Simulation summary

Crystal  Symmetry  Theory  G$_{Hill}$ [GPa]  Hill-averaged Young's modulus [GPa]  Poisson's ratio from the Hill-averaged bulk and shear moduli  Longitudinal wave velocity of the polycrystalline aggregate [km/s]  S-wave velocity of the polycrystalline material [km/s]  θ$_D$ from the mean sound velocity [K]
Mn$_2$Pd$_3$Au$_3$  Pmmm  MACE-MPA-0 (machine-learned potential)  52.31  139.9  0.337  4.036  2.001  264.2